DFT results

When RbCa₂Cl₅ in Immm (at 1.5 gigapascals) is calculated with SCAN+rVV10, the atomic volume is 25.3 Å³ per atom.

When NiCd₂Zn₃O₆ in R3 is calculated with PET-OMat-S (machine-learned potential), the atomic volume is 13.7 Å³ per atom.

We ran MS-B86bl on InGa₂AsBi₂ in I4̄m2 and found that its atomic volume is 31.2 Å³ per atom.

When NbPd₂ in C2/m is calculated with HSE, the atomic volume is 15.4 Å³ per atom.

When ordered Ta₀.₃₇₅Nb₀.₆₂₅ in P4/mmm is calculated with r²SCAN, the atomic volume is 18.0 Å³ per atom.

We ran vdW-DF3-opt2 on ZrCo₂P₂ in P3̄m1 and found that its atomic volume is 13.9 Å³ per atom.

We ran SG4 on Mg₉InAl₂ in P4/mmm and found that its atomic volume is 21.1 Å³ per atom.

We ran GGA-PBEsol on ZnCdGe₂P₃As in P1 and found that its atomic volume is 21.5 Å³ per atom.

We ran HSE12 on La₂MnO₄ in I4/mmm (at 16 gigapascals) and found that its atomic volume is 13.1 Å³ per atom.

We ran AM05 on W₂GaC in P6₃/mmc (at 3 gigapascals) and found that its atomic volume is 12.8 Å³ per atom.

We ran GGA-PBEsol on Cu2AgAl3S6 in C2 and found that its atomic volume is 18.9 Å³ per atom.

When HfPd in Cmcm is calculated with PET-MAD-S 1.6 (machine-learned potential), the atomic volume is 18.5 Å³ per atom.

When CaCu₄Zn₂ in I4/mmm is calculated with r2SCAN+SOC, the atomic volume is 14.6 Å³ per atom.

We ran PET-MAD-S 1.6 (machine-learned potential) on Rb₂LuSbTe₄ in P2/m and found that its atomic volume is 36.9 Å³ per atom.

We ran HSE on PbSiGe₆ in I4̄ (+2% isotropic strain within the (001) plane) and found that its atomic volume is 25.0 Å³ per atom.

When MoTeSe in Cm is calculated with r2SCAN+rVV10, the atomic volume is 23.4 Å³ per atom.

We ran HSE on KBaBO₃ in C2/m and found that its atomic volume is 15.5 Å³ per atom.

We ran MS1 on Li2MgCl2Br2 in Cmmm and found that its atomic volume is 21.8 Å³ per atom.

When MgAgCu₂ in I4/mmm is calculated with r²SCAN, the atomic volume is 14.5 Å³ per atom.

When Ba₄As₂HBr in R3̄m is calculated with LDA (remark: doubtful: it relaxed to a cell whose proportions differ from the given one's by over 8%), the atomic volume is 31.5 Å³ per atom.

When AcSBr in P4/nmm ([001] axis strained uniaxially by +2.4%) is calculated with HSE, the atomic volume is 32.3 Å³ per atom.

We ran GGA-PBEsol on Ir₅Pt₃ in P4/mmm (at 2.5 gigapascals) and found that its atomic volume is 14.3 Å³ per atom.

We ran GGA-PBEsol on YSc₂InN₄ in P4mm (+1.5% isotropic strain within the (001) plane) and found that its atomic volume is 12.6 Å³ per atom.

When MoAu3Zn2 in P4/mmm is calculated with GGA-PBEsol, the atomic volume is 15.5 Å³ per atom.